Relaxed structures from a DFT study of interstitial Ti at the Lomer edge dislocation in Ge (Fd-3m)

They can include metastable forms and reference structures, such as a clean host or a free molecule. Learned potentials proposed many of the starting structures, and made any amorphous part.

The defect in the dipole's cell (Ge560Ti), relaxed in r2SCAN:
561
Lattice="19.962 -20.1924 -2.0262 19.9653 20.1924 1.9898 0 0 16.0607" pbc="T T T"
Ge 20.147 -17.932 0.048
Ge 18.215 -16.514 0.002
Ge 22.229 -16.525 0.001
Ge 20.493 -12.265 -0.015
Ge 24.504 -12.262 -0.021
Ge 16.587 -12.218 -0.015
Ge 12.661 -12.098 -0.013
Ge 10.648 -10.772 -0.011
Ge 14.662 -10.771 -0.014
Ge 18.556 -10.796 -0.015
Ge 22.498 -10.816 -0.021
Ge 26.566 -10.847 -0.024
Ge 8.646 -6.777 -0.008
Ge 12.638 -6.777 -0.012
Ge 16.51 -6.614 -0.014
Ge 20.376 -6.496 -0.019
Ge 24.394 -6.46 -0.023
Ge 32.523 -6.387 -0.03
Ge 28.491 -6.344 -0.027
Ge 10.642 -5.478 -0.01
Ge 6.783 -5.266 -0.008
Ge 14.501 -5.269 -0.012
Ge 18.341 -5.059 -0.017
Ge 34.654 -5.091 -0.031
Ge 22.31 -5.035 -0.02
Ge 26.354 -4.964 -0.025
Ge 30.507 -4.815 -0.028
Ti 35.368 -1.876 -0.033
Ge 9.418 -1.314 -0.01
Ge 11.904 -1.318 -0.011
Ge 5.69 -0.817 -0.004
Ge 15.652 -0.82 -0.016
Ge 33.048 -0.796 -0.033
Ge 1.705 -0.74 -0.002
Ge 19.678 -0.745 -0.018
Ge 23.712 -0.694 -0.021
Ge 27.812 -0.558 -0.025
Ge 37.984 -0.477 -0.037
Ge 34.704 -3.57 1.928
Ge 37.339 -1.892 1.858
Ge 19.734 -19.403 2.005
Ge 18.377 -15.112 2.006
Ge 22.369 -15.117 2.011
Ge 20.41 -13.682 1.999
Ge 24.448 -13.715 1.995
Ge 16.52 -13.587 1.994
Ge 10.645 -9.435 1.997
Ge 14.658 -9.431 1.994
Ge 18.551 -9.403 1.993
Ge 22.488 -9.369 1.989
Ge 26.551 -9.353 1.987
Ge 30.577 -9.361 1.991
Ge 8.633 -8.108 1.999
Ge 12.654 -8.108 1.995
Ge 16.58 -7.984 1.994
Ge 20.476 -7.921 1.99
Ge 24.484 -7.922 1.987
Ge 28.554 -7.846 1.989
Ge 10.651 -4.177 1.997
Ge 6.884 -3.905 1.999
Ge 14.421 -3.909 1.997
Ge 18.16 -3.641 1.99
Ge 22.127 -3.602 1.988
Ge 26.21 -3.504 1.985
Ge 30.429 -3.329 2.01
Ge 8.883 -2.599 1.997
Ge 12.423 -2.604 1.999
Ge 5.218 -2.211 2.001
Ge 16.092 -2.218 1.992
Ge 20.032 -2.153 1.99
Ge 24.035 -2.113 1.988
Ge 32.693 -2.108 2.025
Ge 28.16 -1.98 1.988
Ge 8.298 1.977 2.004
Ge 13.02 1.972 1.995
Ge 4.144 2.129 2.011
Ge 17.185 2.116 1.991
Ge 21.205 2.159 1.987
Ge 25.157 2.22 1.985
Ge 36.152 2.216 1.953
Ge 28.846 2.595 1.975
Ge 32.416 2.562 1.984
Ge 10.656 3.244 1.999
Ge 6.33 3.506 2.005
Ge 14.988 3.499 1.994
Ge 19.1 3.606 1.991
Ge 23.083 3.644 1.987
Ge 26.842 3.901 1.98
Ge 34.427 3.866 1.959
Ge 30.64 4.147 1.972
Ge 8.616 7.823 2
Ge 12.667 7.827 1.997
Ge 16.751 7.927 1.993
Ge 20.764 7.927 1.988
Ge 24.667 7.982 1.983
Ge 28.602 8.095 1.979
Ge 10.635 9.327 1.998
Ge 14.677 9.346 1.995
Ge 18.752 9.377 1.991
Ge 22.694 9.405 1.985
Ge 26.597 9.421 1.982
Ge 24.732 13.586 1.984
Ge 20.842 13.715 1.989
Ge 16.79 13.754 1.993
Ge 22.896 15.142 1.986
Ge 18.899 15.184 1.99
Ge 33.349 -0.604 3.947
Ge 35.618 0.819 3.947
Ge 20.074 -18.009 4.009
Ge 18.171 -16.554 3.995
Ge 22.174 -16.571 4
Ge 20.491 -12.263 4.005
Ge 24.505 -12.258 4.001
Ge 16.582 -12.216 4.001
Ge 12.661 -12.105 3.998
Ge 14.657 -10.771 4.002
Ge 18.554 -10.796 4.001
Ge 22.497 -10.816 3.999
Ge 26.567 -10.846 3.997
Ge 8.648 -6.778 4.008
Ge 12.639 -6.777 4.003
Ge 16.512 -6.613 4.002
Ge 20.38 -6.494 3.997
Ge 24.406 -6.456 3.994
Ge 28.514 -6.341 4.006
Ge 32.631 -6.313 3.984
Ge 10.643 -5.478 4.005
Ge 6.786 -5.267 4.007
Ge 14.503 -5.269 4.004
Ge 18.344 -5.058 3.998
Ge 22.317 -5.035 3.995
Ge 26.373 -4.963 3.994
Ge 34.794 -4.951 3.982
Ge 30.547 -4.824 4.014
Ge 9.406 -1.312 4.006
Ge 11.896 -1.314 4.005
Ge 5.654 -0.816 4.012
Ge 15.651 -0.821 4
Ge 1.628 -0.734 4.012
Ge 19.678 -0.744 3.998
Ge 23.714 -0.692 3.996
Ge 27.81 -0.554 3.995
Ge 37.548 -0.628 3.958
Ge 7.88 0.559 4.01
Ge 13.425 0.556 4.002
Ge 3.782 0.704 4.013
Ge 17.524 0.698 3.998
Ge 21.561 0.751 3.996
Ge 25.59 0.824 3.995
Ge 29.359 1.303 3.982
Ge 31.853 1.291 3.992
Ge 10.652 4.778 4.008
Ge 6.448 4.965 4.014
Ge 14.857 4.961 4.002
Ge 18.92 5.04 3.998
Ge 22.899 5.062 3.994
Ge 34.486 5.24 3.969
Ge 26.75 5.263 3.988
Ge 30.622 5.457 3.978
Ge 8.599 6.31 4.011
Ge 12.698 6.31 4.006
Ge 16.827 6.459 4.001
Ge 20.86 6.499 3.997
Ge 24.738 6.61 3.99
Ge 28.622 6.759 3.984
Ge 32.62 6.754 3.978
Ge 18.749 10.833 3.997
Ge 22.691 10.802 3.992
Ge 26.594 10.762 3.99
Ge 14.671 10.85 4.002
Ge 24.669 12.212 3.99
Ge 12.628 12.334 4.022
Ge 16.74 12.279 3.995
Ge 20.761 12.284 3.994
Ge 19.123 16.635 3.981
Ge 23.109 16.563 3.992
Ge 21.236 18.052 3.994
Ge 19.697 -19.428 6.005
Ge 18.35 -15.139 6.006
Ge 22.347 -15.141 6.003
Ge 20.391 -13.701 6.003
Ge 24.432 -13.731 5.999
Ge 16.515 -13.587 6.009
Ge 10.648 -9.441 6.013
Ge 14.656 -9.431 6.009
Ge 18.552 -9.401 6.008
Ge 22.494 -9.363 6.003
Ge 26.558 -9.349 6.005
Ge 30.6 -9.337 5.997
Ge 8.636 -8.112 6.014
Ge 12.654 -8.108 6.011
Ge 16.58 -7.984 6.009
Ge 20.478 -7.92 6.005
Ge 24.492 -7.919 6.002
Ge 28.563 -7.844 6.008
Ge 10.646 -4.176 6.013
Ge 6.874 -3.905 6.014
Ge 14.419 -3.907 6.011
Ge 18.165 -3.641 6.005
Ge 22.143 -3.6 6.002
Ge 26.254 -3.497 5.999
Ge 34.955 -3.472 5.983
Ge 30.591 -3.249 5.994
Ge 8.875 -2.599 6.012
Ge 12.418 -2.602 6.013
Ge 5.2 -2.216 6.017
Ge 16.094 -2.219 6.007
Ge 20.04 -2.153 6.005
Ge 24.058 -2.111 6.002
Ge 37.168 -2.083 5.959
Ge 28.224 -1.974 5.999
Ge 32.968 -1.974 5.988
Ge 8.284 1.974 6.018
Ge 13.018 1.972 6.01
Ge 4.118 2.119 6.022
Ge 17.184 2.116 6.006
Ge 21.202 2.16 6.003
Ge 25.15 2.223 6.002
Ge 36.056 2.206 5.976
Ge 28.835 2.593 5.992
Ge 32.387 2.587 5.994
Ge 10.65 3.241 6.015
Ge 6.313 3.498 6.018
Ge 14.986 3.499 6.01
Ge 19.098 3.606 6.006
Ge 23.078 3.647 6.004
Ge 26.834 3.902 5.996
Ge 34.387 3.897 5.989
Ge 30.613 4.162 5.991
Ge 8.614 7.822 6.022
Ge 12.67 7.828 6.014
Ge 16.752 7.927 6.009
Ge 20.764 7.929 6.003
Ge 24.667 7.982 5.998
Ge 28.602 8.092 5.993
Ge 10.634 9.322 6.024
Ge 14.68 9.348 6.011
Ge 18.752 9.38 6.005
Ge 22.695 9.406 5.999
Ge 26.598 9.42 5.996
Ge 30.614 9.416 5.992
Ge 24.738 13.585 5.998
Ge 20.852 13.723 5.995
Ge 16.823 13.76 5.992
Ge 22.904 15.143 5.997
Ge 18.91 15.19 5.987
Ge 20.073 -18.01 8.002
Ge 18.171 -16.554 8.015
Ge 22.173 -16.573 8.003
Ge 20.49 -12.264 8.004
Ge 24.504 -12.263 8
Ge 16.582 -12.216 8.016
Ge 12.661 -12.104 8.023
Ge 26.565 -10.853 8.001
Ge 14.657 -10.771 8.017
Ge 18.553 -10.797 8.014
Ge 22.497 -10.818 8.004
Ge 8.649 -6.778 8.021
Ge 12.64 -6.777 8.018
Ge 16.514 -6.613 8.016
Ge 20.385 -6.493 8.011
Ge 24.417 -6.452 8.007
Ge 28.545 -6.313 8.004
Ge 32.658 -6.3 8.001
Ge 10.644 -5.477 8.02
Ge 6.786 -5.267 8.022
Ge 14.504 -5.269 8.018
Ge 18.347 -5.059 8.013
Ge 22.325 -5.035 8.01
Ge 26.388 -4.959 8.006
Ge 34.822 -4.942 7.998
Ge 30.595 -4.78 8.002
Ge 9.402 -1.312 8.02
Ge 11.893 -1.313 8.02
Ge 5.643 -0.819 8.026
Ge 15.651 -0.821 8.015
Ge 1.611 -0.74 8.027
Ge 19.68 -0.745 8.013
Ge 23.718 -0.692 8.01
Ge 37.504 -0.682 7.995
Ge 27.822 -0.556 8.006
Ge 33.388 -0.559 7.998
Ge 7.871 0.556 8.024
Ge 13.424 0.555 8.017
Ge 3.767 0.698 8.027
Ge 17.525 0.697 8.013
Ge 21.563 0.751 8.01
Ge 25.594 0.823 8.008
Ge 35.619 0.821 7.996
Ge 29.36 1.307 8.003
Ge 31.854 1.305 8.002
Ge 10.65 4.777 8.022
Ge 6.439 4.959 8.026
Ge 14.857 4.961 8.018
Ge 18.919 5.042 8.013
Ge 22.895 5.065 8.01
Ge 26.746 5.264 8.005
Ge 34.472 5.257 8
Ge 30.612 5.462 8.002
Ge 8.594 6.304 8.025
Ge 12.698 6.31 8.021
Ge 16.827 6.46 8.017
Ge 20.857 6.503 8.013
Ge 24.735 6.612 8.007
Ge 28.615 6.764 8.004
Ge 32.607 6.763 8
Ge 18.751 10.84 8.009
Ge 22.691 10.804 8.005
Ge 26.596 10.76 8.005
Ge 14.682 10.857 8.017
Ge 24.672 12.212 8.005
Ge 16.745 12.292 8.009
Ge 20.763 12.291 8.005
Ge 12.663 12.367 8.022
Ge 19.105 16.604 8.008
Ge 23.089 16.558 8.008
Ge 21.213 18.046 8.007
Ge 19.732 -19.404 10.006
Ge 18.376 -15.113 10.005
Ge 22.368 -15.12 9.995
Ge 20.409 -13.684 10.008
Ge 24.446 -13.719 10.003
Ge 16.52 -13.587 10.023
Ge 10.645 -9.435 10.028
Ge 14.659 -9.431 10.024
Ge 18.553 -9.403 10.021
Ge 22.492 -9.369 10.012
Ge 26.556 -9.354 10.004
Ge 30.599 -9.338 10.006
Ge 8.633 -8.108 10.03
Ge 12.655 -8.108 10.026
Ge 16.581 -7.984 10.023
Ge 20.479 -7.922 10.018
Ge 24.49 -7.923 10.011
Ge 28.561 -7.847 9.998
Ge 10.646 -4.176 10.028
Ge 6.874 -3.905 10.029
Ge 14.42 -3.907 10.025
Ge 18.165 -3.641 10.02
Ge 22.143 -3.6 10.017
Ge 26.254 -3.496 10.012
Ge 34.955 -3.472 10.014
Ge 30.591 -3.249 10.009
Ge 8.875 -2.599 10.028
Ge 12.418 -2.603 10.027
Ge 5.199 -2.216 10.033
Ge 16.094 -2.219 10.022
Ge 20.04 -2.154 10.02
Ge 24.057 -2.111 10.017
Ge 37.168 -2.084 10.03
Ge 28.224 -1.974 10.013
Ge 32.967 -1.974 10.008
Ge 8.284 1.973 10.03
Ge 13.018 1.971 10.024
Ge 4.116 2.118 10.033
Ge 17.184 2.116 10.02
Ge 21.202 2.16 10.017
Ge 25.15 2.223 10.014
Ge 36.056 2.205 10.018
Ge 28.835 2.593 10.013
Ge 32.386 2.587 10.01
Ge 10.65 3.24 10.027
Ge 6.311 3.496 10.03
Ge 14.987 3.498 10.024
Ge 19.098 3.606 10.02
Ge 23.078 3.646 10.017
Ge 26.834 3.902 10.013
Ge 34.387 3.897 10.011
Ge 30.612 4.162 10.013
Ge 8.62 7.827 10.028
Ge 12.674 7.831 10.026
Ge 16.755 7.93 10.023
Ge 20.762 7.933 10.019
Ge 24.665 7.985 10.015
Ge 28.602 8.092 10.015
Ge 10.644 9.333 10.027
Ge 14.684 9.353 10.025
Ge 18.751 9.389 10.022
Ge 22.692 9.411 10.016
Ge 26.597 9.42 10.015
Ge 30.614 9.416 10.013
Ge 24.739 13.584 10.013
Ge 20.86 13.712 10.019
Ge 16.829 13.752 10.024
Ge 22.904 15.14 10.016
Ge 18.92 15.173 10.02
Ge 20.146 -17.935 11.963
Ge 18.215 -16.516 12.009
Ge 22.228 -16.527 12.003
Ge 20.493 -12.265 12.023
Ge 24.504 -12.264 12.017
Ge 16.587 -12.218 12.032
Ge 12.661 -12.098 12.034
Ge 10.647 -10.772 12.035
Ge 14.661 -10.771 12.032
Ge 18.556 -10.797 12.029
Ge 22.498 -10.817 12.021
Ge 26.566 -10.85 12.014
Ge 8.648 -6.777 12.037
Ge 12.64 -6.776 12.033
Ge 16.513 -6.614 12.031
Ge 20.381 -6.495 12.025
Ge 24.406 -6.458 12.019
Ge 28.514 -6.342 12
Ge 32.631 -6.313 12.017
Ge 10.643 -5.477 12.035
Ge 6.785 -5.265 12.038
Ge 14.503 -5.269 12.032
Ge 18.345 -5.059 12.028
Ge 22.317 -5.036 12.024
Ge 26.372 -4.964 12.016
Ge 34.793 -4.951 12.014
Ge 30.546 -4.824 11.989
Ge 9.406 -1.312 12.035
Ge 11.896 -1.314 12.034
Ge 5.653 -0.817 12.04
Ge 15.651 -0.821 12.029
Ge 1.627 -0.734 12.042
Ge 19.678 -0.745 12.027
Ge 23.714 -0.692 12.023
Ge 27.81 -0.554 12.016
Ge 33.347 -0.604 12.048
Ge 37.547 -0.63 12.032
Ge 7.879 0.558 12.037
Ge 13.425 0.555 12.031
Ge 3.781 0.704 12.043
Ge 17.525 0.697 12.027
Ge 21.561 0.751 12.024
Ge 25.59 0.824 12.021
Ge 35.617 0.818 12.046
Ge 29.359 1.303 12.023
Ge 31.853 1.292 12.012
Ge 10.653 4.777 12.032
Ge 6.447 4.963 12.032
Ge 14.859 4.961 12.031
Ge 18.92 5.041 12.027
Ge 22.898 5.064 12.025
Ge 34.485 5.241 12.031
Ge 26.749 5.264 12.021
Ge 30.621 5.458 12.025
Ge 8.599 6.306 12.031
Ge 12.7 6.31 12.032
Ge 16.829 6.46 12.03
Ge 20.859 6.502 12.026
Ge 24.737 6.612 12.021
Ge 28.622 6.76 12.024
Ge 32.62 6.754 12.022
Ge 18.75 10.84 12.034
Ge 22.69 10.805 12.026
Ge 26.594 10.763 12.022
Ge 14.681 10.857 12.034
Ge 24.67 12.214 12.023
Ge 16.745 12.292 12.038
Ge 20.762 12.291 12.032
Ge 12.661 12.366 12.031
Ge 19.105 16.603 12.033
Ge 23.089 16.558 12.026
Ge 21.213 18.046 12.027
Ge 19.999 -19.218 14.037
Ge 18.381 -15.123 14.036
Ge 22.364 -15.123 14.033
Ge 20.408 -13.684 14.033
Ge 24.447 -13.72 14.029
Ge 16.525 -13.591 14.039
Ge 10.645 -9.435 14.043
Ge 14.658 -9.431 14.039
Ge 18.553 -9.403 14.037
Ge 22.489 -9.37 14.03
Ge 26.55 -9.354 14.024
Ge 30.578 -9.361 14.012
Ge 8.633 -8.108 14.045
Ge 12.655 -8.107 14.041
Ge 16.581 -7.984 14.038
Ge 20.477 -7.922 14.034
Ge 24.485 -7.922 14.028
Ge 28.553 -7.846 14.017
Ge 10.651 -4.176 14.043
Ge 6.883 -3.905 14.045
Ge 14.421 -3.909 14.04
Ge 18.16 -3.642 14.035
Ge 22.127 -3.603 14.031
Ge 26.21 -3.506 14.025
Ge 30.428 -3.329 13.994
Ge 8.883 -2.599 14.043
Ge 12.423 -2.604 14.04
Ge 5.217 -2.211 14.05
Ge 16.092 -2.218 14.037
Ge 20.032 -2.154 14.035
Ge 24.035 -2.114 14.031
Ge 32.693 -2.108 13.97
Ge 28.159 -1.981 14.022
Ge 8.298 1.976 14.043
Ge 13.021 1.972 14.039
Ge 4.144 2.128 14.045
Ge 17.186 2.116 14.035
Ge 21.205 2.16 14.032
Ge 25.157 2.221 14.03
Ge 36.151 2.216 14.04
Ge 28.846 2.596 14.03
Ge 32.416 2.562 14.02
Ge 10.656 3.243 14.041
Ge 6.33 3.505 14.042
Ge 14.989 3.499 14.039
Ge 19.1 3.606 14.035
Ge 23.083 3.645 14.032
Ge 26.841 3.901 14.028
Ge 34.427 3.866 14.04
Ge 30.64 4.147 14.032
Ge 8.615 7.82 14.037
Ge 12.67 7.828 14.039
Ge 16.753 7.927 14.038
Ge 20.764 7.928 14.034
Ge 24.667 7.983 14.03
Ge 28.601 8.095 14.029
Ge 10.634 9.322 14.032
Ge 14.68 9.348 14.039
Ge 18.752 9.38 14.038
Ge 22.694 9.406 14.032
Ge 26.596 9.421 14.029
Ge 24.736 13.586 14.03
Ge 20.852 13.723 14.044
Ge 22.903 15.144 14.036
Ge 34.701 -3.572 14.069
Ge 37.334 -1.894 14.133
Ge 16.822 13.76 14.056
Ge 18.91 15.191 14.054
Ge 13.427 0.556 16.047
Ge 17.525 0.698 16.043
Ge 21.561 0.75 16.04
Ge 25.591 0.82 16.038
Ge 35.868 0.801 16.027
Ge 29.366 1.299 16.033
Ge 31.867 1.29 16.032
Ge 10.652 4.777 16.05
Ge 14.858 4.961 16.047
Ge 18.92 5.04 16.043
Ge 22.899 5.062 16.04
Ge 26.749 5.264 16.035
Ge 34.48 5.253 16.03
Ge 30.623 5.46 16.032
Ge 12.699 6.31 16.048
Ge 16.828 6.459 16.046
Ge 20.86 6.499 16.042
Ge 24.737 6.611 16.036
Ge 28.622 6.76 16.034
Ge 32.616 6.764 16.03
Ge 14.67 10.85 16.048
Ge 18.749 10.833 16.046
Ge 22.691 10.802 16.039
Ge 26.594 10.763 16.036
Ge 24.669 12.213 16.037
Ge 12.629 12.334 16.032
Ge 20.761 12.284 16.043
Ge 23.108 16.564 16.044
Ge 21.235 18.053 16.041
Ge 7.901 0.563 16.054
Ge 3.832 0.714 16.058
Ge 6.449 4.964 16.053
Ge 8.6 6.31 16.05
Ge 16.74 12.279 16.052
Ge 19.121 16.635 16.061
